Computed values

| crystal | space group | functional | remark | heat of formation [eV atom⁻¹] |
|---|---|---|---|---|
| CdBe4Te5 | I-4m2 | AM05 | doubtful: it includes the strain energy of another functional's geometry | -0.30 |
| MnZrF6 | R-3 | DFT-PBEsol | - | -3.20 |
| monoclinic Pt₂Ag₅ | C2/m, monoclinic | r²SCAN+rVV10 | - | -0.01 |
| InAl4Sb4As | Cm | r²SCAN+rVV10 | doubtful: it includes the strain energy of another functional's geometry | -0.27 |